formula	space group	functional	result
CoIrCl$_6$	P1	r²SCAN+U+rVV10	single-layer total magnetization 2 μB per formula unit; layer thickness z$_{max}$ − z$_{min}$ from atomic coordinates 2.73 Å; basal spacing of the crystal 5.62 Å; shortest interlayer contact 3.48 Å
Ni$_2$CrSe$_6$	C2/m	r²SCAN+rVV10	single-layer total magnetization 2.71 μB per formula unit; layer thickness z$_{max}$ − z$_{min}$ from atomic coordinates 2.93 Å; basal spacing of the crystal 5.64 Å; shortest interlayer contact 3.46 Å
vanadium disulfide	P6$_3$mc	r²SCAN+rVV10	single-layer total magnetization 1 μB per formula unit; layer thickness z$_{max}$ − z$_{min}$ from atomic coordinates 2.85 Å; single-layer strain on separation from the parent crystal 0.0 %; basal spacing of the crystal 5.84 Å; shortest interlayer contact 3.54 Å
Ba$_8$Rh$_3$O	R$\bar{3}$m	r²SCAN+rVV10	single-layer total magnetization 0.92 μB per formula unit; layer thickness z$_{max}$ − z$_{min}$ from atomic coordinates 3.46 Å; single-layer strain on separation from the parent crystal 0.4 %; basal spacing of the crystal 7.37 Å; shortest interlayer contact 4.70 Å
NaCu2HfCl8	P-1	r²SCAN+rVV10	single-layer total magnetization 1 μB per formula unit; layer thickness z$_{max}$ − z$_{min}$ from atomic coordinates 3.10 Å; basal spacing of the crystal 5.66 Å; shortest interlayer contact 3.59 Å
AgVI$_4$	C2/m	r²SCAN+U+rVV10	single-layer total magnetization 2 μB per formula unit; layer thickness z$_{max}$ − z$_{min}$ from atomic coordinates 3.35 Å; single-layer strain on separation from the parent crystal -0.2 %; basal spacing of the crystal 6.57 Å; shortest interlayer contact 4.12 Å
CrBr$_2$Cl	C2/m	r²SCAN+U+rVV10	single-layer total magnetization 3 μB per formula unit; layer thickness z$_{max}$ − z$_{min}$ from atomic coordinates 2.89 Å; basal spacing of the crystal 6.09 Å; shortest interlayer contact 3.75 Å
C16H14CuO6	P21/c	r²SCAN+rVV10	single-layer total magnetization 1 μB per formula unit; layer thickness z$_{max}$ − z$_{min}$ from atomic coordinates 14.71 Å; single-layer strain on separation from the parent crystal 0.0 %; basal spacing of the crystal 14.95 Å; shortest interlayer contact 2.26 Å
Y8C3S	R-3m	r²SCAN+rVV10	single-layer total magnetization 3.94 μB per formula unit; layer thickness z$_{max}$ − z$_{min}$ from atomic coordinates 2.80 Å; single-layer strain on separation from the parent crystal -0.9 %; basal spacing of the crystal 6.11 Å; shortest interlayer contact 3.86 Å
Ta$_2$Te$_2$Se	C2/m	r²SCAN+rVV10	single-layer total magnetization 0.04 μB per formula unit; layer thickness z$_{max}$ − z$_{min}$ from atomic coordinates 4.37 Å; basal spacing of the crystal 6.99 Å; shortest interlayer contact 3.76 Å
nickel(II) bromide	R$\bar{3}$m	r²SCAN+U+rVV10	single-layer total magnetization 2 μB per formula unit; layer thickness z$_{max}$ − z$_{min}$ from atomic coordinates 2.87 Å; single-layer strain on separation from the parent crystal 0.0 %; basal spacing of the crystal 6.13 Å; shortest interlayer contact 3.89 Å
C$_2$H$_8$CuMoN$_2$O$_4$	P2$_1$/c	r²SCAN+rVV10	single-layer total magnetization 1 μB per formula unit; layer thickness z$_{max}$ − z$_{min}$ from atomic coordinates 9.61 Å; basal spacing of the crystal 9.19 Å; shortest interlayer contact 2.28 Å
C$_8$H$_7$Co$_2$O$_6$P	Cc	r²SCAN+rVV10	single-layer total magnetization 0.00 μB per formula unit; layer thickness z$_{max}$ − z$_{min}$ from atomic coordinates 11.85 Å; basal spacing of the crystal 11.88 Å; shortest interlayer contact 2.40 Å
CrV3Se8	R-3m	r²SCAN+rVV10	single-layer total magnetization 0.49 μB per formula unit; layer thickness z$_{max}$ − z$_{min}$ from atomic coordinates 3.10 Å; single-layer strain on separation from the parent crystal 0.0 %; basal spacing of the crystal 6.32 Å; shortest interlayer contact 3.77 Å
CrTeBr	P3m1	r²SCAN+rVV10	single-layer total magnetization 3 μB per formula unit; layer thickness z$_{max}$ − z$_{min}$ from atomic coordinates 3.08 Å; single-layer strain on separation from the parent crystal -0.2 %; basal spacing of the crystal 6.48 Å; shortest interlayer contact 4.04 Å
MnGeTe3	R-3	r²SCAN+rVV10	single-layer total magnetization 4 μB per formula unit; layer thickness z$_{max}$ − z$_{min}$ from atomic coordinates 3.59 Å; single-layer strain on separation from the parent crystal -0.6 %; basal spacing of the crystal 6.85 Å; shortest interlayer contact 3.96 Å
CrV$_3$O$_{10}$	P$\bar{4}$m2	r²SCAN+U+rVV10	single-layer total magnetization 1 μB per formula unit; layer thickness z$_{max}$ − z$_{min}$ from atomic coordinates 2.12 Å; single-layer strain on separation from the parent crystal -0.9 %; basal spacing of the crystal 4.08 Å; shortest interlayer contact 2.50 Å
MnGe$_6$Se$_8$	R$\bar{3}$	r²SCAN+rVV10	single-layer total magnetization 3 μB per formula unit; layer thickness z$_{max}$ − z$_{min}$ from atomic coordinates 2.82 Å; single-layer strain on separation from the parent crystal -0.4 %; basal spacing of the crystal 5.18 Å; shortest interlayer contact 3.55 Å
CCPS	P2$_1$/c	r²SCAN+rVV10	single-layer total magnetization 3 μB per formula unit; layer thickness z$_{max}$ − z$_{min}$ from atomic coordinates 3.34 Å; single-layer strain on separation from the parent crystal 0.0 %; basal spacing of the crystal 6.44 Å; shortest interlayer contact 3.47 Å
CuNb$_2$Te$_4$	P3m1	r²SCAN+rVV10	single-layer total magnetization 0.58 μB per formula unit; layer thickness z$_{max}$ − z$_{min}$ from atomic coordinates 10.89 Å; single-layer strain on separation from the parent crystal 0.0 %; basal spacing of the crystal 14.21 Å; shortest interlayer contact 3.99 Å
chromium triiodide	R$\bar{3}$	r²SCAN+U+rVV10	single-layer total magnetization 3 μB per formula unit; layer thickness z$_{max}$ − z$_{min}$ from atomic coordinates 3.15 Å; single-layer strain on separation from the parent crystal 0.0 %; basal spacing of the crystal 6.64 Å; shortest interlayer contact 4.16 Å
MnTiTe$_4$	P2/m	r²SCAN+rVV10	single-layer total magnetization 3.32 μB per formula unit; layer thickness z$_{max}$ − z$_{min}$ from atomic coordinates 3.37 Å; basal spacing of the crystal 6.68 Å; shortest interlayer contact 3.98 Å
NaPu₃Br₈	R-3m	r²SCAN+rVV10	single-layer total magnetization 17 μB per formula unit; layer thickness z$_{max}$ − z$_{min}$ from atomic coordinates 3.31 Å; single-layer strain on separation from the parent crystal -1.1 %; basal spacing of the crystal 6.09 Å; shortest interlayer contact 3.87 Å
Mg$_2$NiCl$_6$	C2/m	r²SCAN+U+rVV10	single-layer total magnetization 2 μB per formula unit; layer thickness z$_{max}$ − z$_{min}$ from atomic coordinates 2.77 Å; single-layer strain on separation from the parent crystal 0.0 %; basal spacing of the crystal 5.82 Å; shortest interlayer contact 3.69 Å